Within a dielectric-dependent hybrid with spin–orbit coupling, the Pb0.5Ca0.5ZrO3–lead metastannate heterointerface on a (001) Ba0.5Pb0.5HfO3 substrate (remark: this method failed a lab check: barrier for electrons) is found to have a conduction band offset ΔEc (positive if lower in Pb0.5Ca0.5ZrO3) of -1.85 eV.
copper (111)/Mg-terminated potassium magnesium fluoride (001) was studied in r2SCAN+rVV10 with HSE06 band edges, where its electron Schottky barrier equals 5.00 eV.
Within r2SCAN+rVV10, a film of lithium (100) (Im-3m) on nickel arsenide (10-11) (P6_3/mmc), lattice match 3 is found to have an ideal work of separation (W_sep) of 2.24 J m⁻², a shortest film–substrate distance of 2.44 angstrom and a V_CPD of -1.98 eV.
Within r2SCAN+rVV10, P42/nmc ZrO2(100) on Cmcm Ca3VN3(100), fit 2 is found to have an ideal work of separation (W_sep) of 1.25 J m⁻², a shortest film–substrate distance of 2.10 angstrom and an interface dipole potential step ΔV of 0.864 eV.
a film of magnesium (0001) (P6_3/mmc) on boron phosphide (110) (F-43m) was studied in r2SCAN+rVV10 (remark: this method failed a lab check: work of separation), where its ideal work of separation (W_sep) equals 1.80 J m⁻².
ZnSe/ZnSe0.875Te0.125 on Zn0.9375Cd0.0625Se(001) was studied in HSE06 with spin–orbit coupling, where its conduction band offset ΔEc (positive if lower in ZnSe) equals 0.0247 eV, its valence band offset ΔEv (positive if lower in ZnSe0.875Te0.125) equals -0.240 eV, its calculated Eg(ZnSe) equals 2.29 eV and its calculated Eg(ZnSe0.875Te0.125) equals 2.07 eV.
Within r2SCAN+rVV10 with HSE06 band edges, scandium vanadate (100) (I4_1/amd) with a zinc fluoride (110) (P4_2/mnm) overlayer is found to have a valence band offset ΔEv (positive if lower in ScVO4) of -1.07 eV and a conduction band offset ΔEc (positive if lower in ScVO4) of 0.941 eV.
a film of ytterbium (100) (Fm-3m) on calcium (100) (Fm-3m) was studied in r2SCAN+rVV10, where its ideal work of separation (W_sep) equals 1.24 J m⁻², its shortest film–substrate distance equals 3.78 angstrom and its V_CPD equals -0.136 eV.
tungsten trioxide (001) (P4/nmm) with an AlGa3N4 (010) (Cm) [wurtzite (11-20)] overlayer was studied in r2SCAN+rVV10 with HSE06 band edges, where its valence band offset ΔEv (positive if lower in WO3) equals 1.60 eV and its conduction band offset ΔEc (positive if lower in WO3) equals 3.67 eV.
a film of calcium fluoride (110) (Fm-3m) on zinc silicon arsenide (110) (I-42d) was studied in r2SCAN+rVV10, where its ideal work of separation (W_sep) equals 0.859 J m⁻², its shortest film–substrate distance equals 1.70 angstrom and its interface dipole potential step ΔV equals -2.28 eV.
a film of antimony telluride (0001) (R-3m) on indium phosphide (111)A (F-43m), lattice match 2 was studied in r2SCAN+rVV10, where its ideal work of separation (W_sep) equals 0.400 J m⁻², its shortest film–substrate distance equals 3.18 angstrom and its interface dipole potential step ΔV equals -0.383 eV.
a scandium diboride (10-11) (P6/mmm) contact to zinc tungstate (010) (P2/c) was studied in r2SCAN+rVV10 with HSE06 band edges (remark: this method failed a lab check: a barrier's change between two metals on one substrate), where its electron Schottky barrier equals 0.188 eV and its hole Schottky barrier equals 4.16 eV.